DFT results

ordered Cu2CdSiTe2.5S1.5 (#1) by PBEsol → ΔH_mix relative to Cu2CdSiS4 (Pmn21) and Cu2CdSiTe4 (Pmn21) 40.25 meV per atom